DFT results

Calculations on ScInGa2O6 (#146) (biaxially strained by +0.75% in the (0001) plane) with GGA-PBEsol yield a theoretical lowest direct band-gap energy E_dir of 2.823 eV. With GGA-PBEsol, we obtain for Pb2ZrTiO6 (#225) a ΔHf of -2.43 eV per atom.